crystal & case & functional & remark & Fermi contact hyperfine coupling a$_{iso}$ of ¹⁷O [MHz] & ¹⁷O anisotropic HFCC A$_{aniso}$ (A∥ = A$_{iso}$ + 2A_aniso) [MHz] & ¹⁷O quadrupole coupling constant [MHz] & ∫(ρ↑ − ρ↓) dV over the atom's Voronoi cell [electrons] \\
\hline
tetragonal strontium titanium trioxide & Mo$_{Ti}$, charge -1, spin 3/2, about C4h symmetry, nucleus: O with 1 Ti at 1.88 Å, 1 Mo at 2.02 Å and 4 Sr at 2.78 to 2.80 Å, 2.02 Å from the atom with the most spin, mean of 6 alike & DD-PBE0 on HSE06 geometries & some of the distortion may be the host's own & 2.88 & 0.47 & -1.09 & 0.055 \\